Simulation summary

## Mg4ZnO5 (space group C2/m), at 300 K
r2SCAN results
phonon frequency at which cumulative κ_lat reaches 50% of the total: 93 cm-1
phonon frequency at which cumulative κ_lat reaches 90% of the total: 381 cm-1

## Cu3N (space group Pm-3m)
r2SCAN results
Frohlich parameter (hole): 0.020
electron polaron coupling constant α: 0.014

## SrMnIrO6 (space group P312)
r2SCAN+U results
remark: without LO-TO splitting
highest Γ-point phonon frequency: 718 cm-1

## Ca4P2Se (space group Fd-3m), conduction electrons
r2SCAN with spin–orbit coupling results
Seebeck coefficient S at T = 600 K and doping concentration 1e+18 cm⁻³: -500 μV K⁻¹
Seebeck coefficient S at T = 600 K and doping concentration 1e+19 cm⁻³: -305 μV K⁻¹
Seebeck coefficient S at T = 600 K and doping concentration 1e+20 cm⁻³: -132 μV K⁻¹
Seebeck coefficient S at T = 600 K and doping concentration 1e+21 cm⁻³: -35 μV K⁻¹